{"formula": "Ni6 Y3 Zn5", "sg": "Immm, orthorhombic", "xc": "r2SCAN meta-GGA", "formation energy [eV/atom]": -0.38}
{"formula": "Ge2 Mg1 Tm2", "sg": "P4/mbm, tetragonal", "xc": "r2SCAN meta-GGA", "DOS at E_F [per eV per atom]": 0.24}
{"formula": "SiO2", "sg": "Cmc21", "xc": "r2SCAN meta-GGA", "number of 3p electrons per silicon atom in filled states": 0.9, "DOS-weighted average of E − E_VBM over occupied Si 3p states [eV]": -4.55, "number of 2p electrons per oxygen atom in filled states": 5.2, "DOS-weighted average of E − E_VBM over occupied O 2p states [eV]": -2.67}
{"formula": "K1 S2 Sb1", "sg": "P2/c, monoclinic", "xc": "r²SCAN+rVV10", "unsigned quadrupole coupling constant (QCC) of Sb [MHz]": 350, "Sb NQR frequency ν_NQR (highest line) [MHz]": 97.0}
{"formula": "Rb2(H6TeO6)(SO4)", "sg": "P21/c", "xc": "r2SCAN meta-GGA", "energy above the convex hull [meV/atom]": 0.0, "crystal binding energy relative to isolated atoms [eV/atom]": 3.85, "volumetric mass density [g/cm³]": 3.33, "energy of formation including the spin-orbit interaction [eV/atom]": -1.392}
{"formula": "BaAg2SnSe2S2", "sg": "C2", "xc": "r²SCAN+rVV10", "electric field gradient V_zz at Ag [×10²¹ V/m²]": -14.0, "asymmetry parameter of the electric field gradient at Ag": 0.54, "electric field gradient V_zz at Ba [×10²¹ V/m²]": -2.81, "asymmetry parameter of the electric field gradient at Ba": 0.33, "unsigned quadrupole coupling constant (QCC) of Ba [MHz]": 16.0, "Ba NQR frequency ν_NQR (highest line) [MHz]": 8.17}
{"formula": "Sr1 Y1 Zn2", "sg": "P4/mmm, tetragonal", "xc": "r2SCAN meta-GGA", "volume-normalised absorption cross-section of a small spherical particle in water over 400–700 nm [μm²/μm³]": 23, "volume-normalised absorption cross-section of a small spherical particle in water over 700–1350 nm [μm²/μm³]": 7.1}
{"formula": "Cu1 Ni1 Sc6", "sg": "I4/mmm, tetragonal", "xc": "r2SCAN meta-GGA", "net magnetization [μB/atom]": 0.00}